PBEsol+DMFT gives Cu4PtRh3 in P2/m a largest screened d-shell local moment in the paramagnetic phase of 0.205 μB, a largest instantaneous d-shell magnetic moment of 1.275 μB and a m*/m_band of 1.168.

PBEsol+DMFT predicts that La3RuPb in Pm-3m has a largest screened d-shell local moment in the paramagnetic phase of 0.037 μB, a largest instantaneous d-shell magnetic moment of 1.437 μB and a m*/m_band of 1.013.

PBEsol+DMFT predicts that TaCrMg2N4 in P2/m (-0.75% uniaxial strain along [100]) has a largest screened d-shell local moment in the paramagnetic phase of 2.829 μB and a largest instantaneous d-shell magnetic moment of 3.057 μB.

PBEsol+DMFT predicts that CuNiO2 in I4122 (+2% biaxial strain in the (100) plane) has a largest screened d-shell local moment in the paramagnetic phase of 1.805 μB and a largest instantaneous d-shell magnetic moment of 1.859 μB.

PBEsol+DMFT predicts that Bi8CoZnRh2 in I4/mmm has a largest screened d-shell local moment in the paramagnetic phase of 0.293 μB, a largest instantaneous d-shell magnetic moment of 1.421 μB and a m*/m_band of 1.180.

PBEsol+DMFT gives RhBaSO6 in P312 (+0.75% shear strain between [0001] and [11-20]) a largest screened d-shell local moment in the paramagnetic phase of 0.772 μB and a largest instantaneous d-shell magnetic moment of 1.399 μB.

PBEsol+DMFT predicts that HgCr2N in Pmmn has a largest screened d-shell local moment in the paramagnetic phase of 3.008 μB and a largest instantaneous d-shell magnetic moment of 3.390 μB.

PBEsol+DMFT predicts that Mn12Ge5 in R32 has a largest screened d-shell local moment in the paramagnetic phase of 1.947 μB and a largest instantaneous d-shell magnetic moment of 2.646 μB.